Calculated properties

cubic Mo2MnRu3Al2 (Pn-3m) / r²SCAN / cell volume per atom 14.1 Å³/atom
tetragonal KNa13LaTcSi4O20 (I-4) / r²SCAN / cell volume per atom 13.3 Å³/atom
monoclinic YBiSnO6 (P2_1/c) / r2SCAN+rVV10 / cell volume per atom 12.8 Å³/atom
monoclinic Ba3Ru2P4 (C2/m) / r²SCAN / cell volume per atom 26.9 Å³/atom
Nd2EuVSe6 (P21212) / r²SCAN / cell volume per atom 24.9 Å³/atom
triclinic CuZr2MoN4 (P1) / r²SCAN / cell volume per atom 12.3 Å³/atom
triclinic GaReI6 (P-1) / r2SCAN+rVV10 / cell volume per atom 38.5 Å³/atom
FeTa3N6 (P-1) / r²SCAN / cell volume per atom 12.4 Å³/atom
monoclinic TaNb2Se5 (C2/m) / r2SCAN+rVV10 / cell volume per atom 21.6 Å³/atom
triclinic C28H2O10N28S4 (P-1) / HSE06+D3 / cell volume per atom 12.9 Å³/atom
Ba2Mg3O5 (Cmcm) / r²SCAN / cell volume per atom 14.5 Å³/atom
orthorhombic MgCrN2 (Pna2_1) / r²SCAN / cell volume per atom 11.7 Å³/atom
monoclinic YCo3Ti2N4 (P2/m) / r²SCAN / cell volume per atom 10.8 Å³/atom
trigonal ScFeGeTe (P3m1) / r²SCAN / cell volume per atom 22.9 Å³/atom
monoclinic InAl4N5 (P2_1) / HSE06 / cell volume per atom 11.2 Å³/atom
hexagonal Sc7Pd3H5 (P6_3mc) / r²SCAN / cell volume per atom 14.8 Å³/atom